DFT results

rev-vdW-DF2 gives the band of the C-N stretch of N bonded to C and Mo (mixed with the skeletal bend at C bonded to three C and N; Mo-N stretch of N bonded to C and Mo; one mode per cell) at the reacting site after the step O-H* + Mo(NtBu)2(NMe2)2 → O-Mo(NtBu)2(NMe2)* + HNMe2 on α-cristobalite SiO2(101) with 4.9 single silanols per nm² (1.6 nm² cell) (remark: the product may have lower forms) an average length of the stretching bonds of 1.448 Å.

rev-vdW-DF2 predicts that the band of the Si-N stretch of N bonded to two C and Si (mixed with the motion of the slab's own bonds; symmetric N-C stretch of CH3 bonded to N; one mode per cell) at the reacting site after the step SiMe3(NMe2) → SiMe3* + NMe2* on clean p(2×2)-reconstructed Si(100) surface with asymmetric dimers (1.2 nm² cell) (remark: the product may have lower forms) has an average length of the stretching bonds of 1.744 Å.